DFT results

Crystal; Symmetry; Case; Theory; Remark; Result
TiCoNiSi2; #119; -; PBEsol; -; DOS within ~0.2 eV of E_F 0.766 states/eV per atom
V2NbN3; #174; ε_biax = +0.75% in the (0001) plane; rSCAN; -; "DOS within ~0.2 eV of E_F 0.260 states/eV per atom; energy difference ΔE with respect to the unstrained lattice 2.145 meV atom⁻¹; mean in-plane normal stress in the tension-positive convention 5.092 GPa"
barium ferroniobate; #123; ε_biax = -3% in the (110) plane; LDA; not the ground state; "DOS within ~0.2 eV of E_F 0.271 states/eV per atom; spin polarisation near the Fermi level -38.29 %; maximum spin magnetic moment on a single atom 2.763 Bohr magnetons"
ordered Hf0.5Ti0.5B; #26; uniaxial strain ε = -1% along [100]; PBEsol; -; "DOS within ~0.2 eV of E_F 0.506 states/eV per atom; energy difference ΔE with respect to the unstrained lattice 1.806 meV atom⁻¹; longitudinal stress in uniaxial tension (+) or compression (−) -4.951 GPa"
AuSn3; #139; in the unit cell of AuIn3; PBEsol; -; "DOS within ~0.2 eV of E_F 0.427 states/eV per atom; mean magnitude of the group velocity on the Fermi surface 11.48 10⁵ m/s"
ordered Si1.5Ge0.5C; #119; -; revPBE; -; DOS within ~0.2 eV of E_F 0.196 states/eV per atom
Sr2TiBiO6; P4/mmm; -; PBEsol; -; DOS within ~0.2 eV of E_F 0.096 states/eV per atom
Ni4InGaZn2; Pmmm; -; PBE; -; DOS within ~0.2 eV of E_F 0.545 states/eV per atom
Pd3Zn3SnGe; Pm; +1.2% biaxial strain in the (001) plane; PBE; -; DOS within ~0.2 eV of E_F 0.292 states/eV per atom
IrCu2; #164; -; WC; -; "DOS within ~0.2 eV of E_F 0.701 states/eV per atom; mean magnitude of the group velocity on the Fermi surface 4.212 10⁵ m/s"
Zr2MoN3; P-3m1; -; LDA; -; DOS within ~0.2 eV of E_F 0.520 states/eV per atom
SiC; P-6m2; -; PW91; -; "DOS within ~0.2 eV of E_F 0.284 states/eV per atom; mean magnitude of the group velocity on the Fermi surface 10.77 10⁵ m/s"
Li3N-type trisodium nitride; -; +3.38% [0001]/[1-100] shear strain; PBE; doubtful; DOS within ~0.2 eV of E_F 0.102 states/eV per atom
ordered Hf0.5Zr0.5C; #166; +3.38% [1-100]/[11-20] shear strain; PBEsol; -; "DOS within ~0.2 eV of E_F 0.150 states/eV per atom; energy difference ΔE with respect to the unstrained lattice 8.122 meV atom⁻¹; shear stress 6.120 GPa; mean magnitude of the group velocity on the Fermi surface 5.841 10⁵ m/s"
nickeline (NiAs); P63/mmc; +2% biaxial strain in the (10-10) plane; PBE; -; "DOS within ~0.2 eV of E_F 0.556 states/eV per atom; mean magnitude of the group velocity on the Fermi surface 5.497 10⁵ m/s; energy difference ΔE with respect to the unstrained lattice 5.275 meV atom⁻¹; mean in-plane normal stress in the tension-positive convention 3.197 GPa"
PtPd3Ni2Si3; Amm2; +1% uniaxial strain along [100]; LDA; -; "DOS within ~0.2 eV of E_F 0.215 states/eV per atom; energy difference ΔE with respect to the unstrained lattice 0.479 meV atom⁻¹; longitudinal stress in uniaxial tension (+) or compression (−) 0.963 GPa"
WMo7; P2/m; +2.4% biaxial strain in the (100) plane, other dimensions held; LDA; -; "DOS within ~0.2 eV of E_F 0.644 states/eV per atom; mean in-plane normal stress in the tension-positive convention 14.35 GPa"
TaZrC2; #123; in the unit cell of TaNbC2; LDA; -; "DOS within ~0.2 eV of E_F 0.267 states/eV per atom; mean magnitude of the group velocity on the Fermi surface 7.583 10⁵ m/s"
CeZnCuO4; #107; in the unit cell of CeCdCuO4; LDA+U; -; DOS within ~0.2 eV of E_F 0.171 states/eV per atom
C3Si5; #6; -; PBEsol; -; DOS within ~0.2 eV of E_F 0.157 states/eV per atom
TaNb3As2P2; #25; under biaxial strain of -3.6% in the (001) plane, other dimensions fixed; PBEsol; doubtful; DOS within ~0.2 eV of E_F 0.120 states/eV per atom
Ti3Ta2Ru4Cu; #99; -; RPBE; -; DOS within ~0.2 eV of E_F 0.464 states/eV per atom
orthorhombic nickel monogermanide; -; under biaxial strain of +1.5% in the (001) plane, other dimensions fixed; vdW-DF; -; DOS within ~0.2 eV of E_F 0.334 states/eV per atom
HfWSiPd; #47; -; r2SCAN; -; "DOS within ~0.2 eV of E_F 0.514 states/eV per atom; mean magnitude of the group velocity on the Fermi surface 3.454 10⁵ m/s"